Q: What does r2SCAN give for MnGeO<sub>3</sub> [Im-3, #204]?
A: The ΔH<sub>f</sub> is -1.7 eV atom⁻¹.